Simulation summary

Formula  Symmetry  Case  Theory  Remark  Result
SnAu2Sc2Ge  P-4m2, No. 115  -  r2SCAN  doubtful: the gap is so narrow that the bands may be inverted  reciprocal of the direction-averaged inverse hole effective mass 0.264 m0
InScYN3  P3m1, No. 156  -  BLYP  doubtful  reciprocal of the direction-averaged inverse hole effective mass 0.567 m0
CdMgF4  P4/mmm, No. 123  -  PBEsol  -  reciprocal of the direction-averaged inverse hole effective mass 2.035 m0
Zr2HfSi3N8  P1, No. 1  -  PBE  -  reciprocal of the direction-averaged inverse hole effective mass 1.506 m0
Al4As2PSb  Pm, No. 6  -  PBE  -  reciprocal of the direction-averaged inverse hole effective mass 0.237 m0; G_H 37.73 GPa; Hill-averaged Young's modulus 94.71 GPa; largest normal-mode wavenumber at the simulation cell's Brillouin-zone center 392.3 cm^-1; ΔE_mix vs. Amm2 Al4As3Sb and Amm2 Al4P3Sb 2.897 meV per atom; Poisson's ratio (Hill) 0.255
Ga2Al3As2Sb2P  Cm  -  LDA  -  reciprocal of the direction-averaged inverse hole effective mass 0.290 m0; ΔE_mix vs. Cm Ga2Al3As2Sb3 and Cm Ga2Al3As2P3 21.41 meV per atom
SnHf2SiO8  I-4m2, No. 119  -  PBEsol  doubtful  reciprocal of the direction-averaged inverse hole effective mass 3.798 m0
Na2Sr6BiSbO12  R-3  -  PBE  doubtful  reciprocal of the direction-averaged inverse hole effective mass 2.521 m0
GaSe  C2/m  sheet, 3 layers  r2SCAN  -  reciprocal of the direction-averaged inverse hole effective mass 0.912 m0
GaAl2In3N6  Cm, No. 8  -  PBEsol  -  reciprocal of the direction-averaged inverse hole effective mass 0.271 m0; G_H 72.91 GPa; Hill-averaged Young's modulus 189.8 GPa; largest normal-mode wavenumber at the simulation cell's Brillouin-zone center 703.1 cm^-1; ΔE_mix vs. R3m InGaN2 and R3m InAlN2 -0.358 meV per atom
Ga4SSe3  Cm, No. 8  -  GLLB-SC  -  reciprocal of the direction-averaged inverse hole effective mass 0.389 m0
Ga3Al5As4Sb4  Pm, No. 6  -  r2SCAN  -  reciprocal of the direction-averaged inverse hole effective mass 0.177 m0; ΔE_mix vs. R3m Ga2AsSb and R3m Al2AsSb 13.47 meV per atom